Task: estimate the B3LYP-D4/C-PCM result for the aqueous oxidation of the Si-Si bond of Si(OH)-Si across the dimer of a nine-atom cage cut from Si(100) and capped with H (a cluster model of silicon) by HO2⁻ (microsolvated by 3 additional H2O, c(etchant) = 1 mol/L, oxidation in multiple steps) (remark: this method missed its lab check).
Answer: free-energy increase ΔG at 25 °C between the two states identified by ωB97M-V as setting the barrier 51.1 kJ/mol